First-principles data

* low-density a-InGaZnO4 (ρ = 5.53 g/cm³), O atom (neighbours Ga at 1.91 Å (which has 5 O), In at 2.22 Å (5 O), In at 2.24 Å (5 O), In at 2.26 Å (5 O); 2.45 Å from the defect) at an O vacancy holding one H (charge +1; as H on metal; the missing O was bonded to 3 In and 1 Ga; nearest metals Ga at 1.9 Å, In at 2.5 Å, In at 2.5 Å, In at 2.6 Å and Ga at 3.3 Å): r2SCAN ΔSCF (remark: not checked against measurements; a learned potential made the glass; without the cell's charged background, about 0.2 eV higher per unit of positive charge) core-electron binding energy shift ΔCEBE of O 1s from the O mean in the defect-free film 0.39 eV